DFT results

Within r²SCAN, a Ca3Bi/a-HfO2 stack (remark: a learned potential made the glass) is found to have a work function of the metal surface exposed by separating the interface of 2.93 eV.
an Ir3Au/a-HfSiO4 stack was studied in r²SCAN (remark: a learned potential made the glass), where its work function of the metal surface exposed by separating the interface equals 4.94 eV and its work of separation W_sep without relaxation equals 0.565 J m-2.
Within r²SCAN, a Ta/a-ZrO2 stack (remark: a learned potential made the glass) is found to have a work function of the metal surface exposed by separating the interface of 4.01 eV and a work of separation W_sep without relaxation of 4.04 J m-2.
Within r²SCAN, a Pt3Ni/a-Al2O3 stack (remark: a learned potential made the glass) is found to have a work function of the metal surface exposed by separating the interface of 5.27 eV and a work of separation W_sep without relaxation of 1.39 J m-2.
a HfSi3/a-ZrO2 stack was studied in r²SCAN (remark: a learned potential made the glass), where its work function of the metal surface exposed by separating the interface equals 4.31 eV and its work of separation W_sep without relaxation equals 1.76 J m-2.
Within r²SCAN, CaIr on amorphous Al2O3 (remark: a learned potential made the glass) is found to have a work function of the metal surface exposed by separating the interface of 2.65 eV and a work of separation W_sep without relaxation of 2.10 J m-2.
Within r²SCAN, a V3Ta/a-Al2O3 stack (remark: a learned potential made the glass) is found to have a work function of the metal surface exposed by separating the interface of 3.86 eV and a work of separation W_sep without relaxation of 3.29 J m-2.